Calculated properties

Crystal; Case; Functional; Remark; Energy relative to the wurtzite phase [meV per formula unit]
Sc-doped rocksalt GaN with 41.7% of the cation sites substituted; stress-free, Ga₂₈Sc₂₀N₄₈ SQS supercell, one configuration; HSE06 on r²SCAN+rVV10 geometries; the same calculation in r2SCAN+rVV10 missed its lab check; 270.5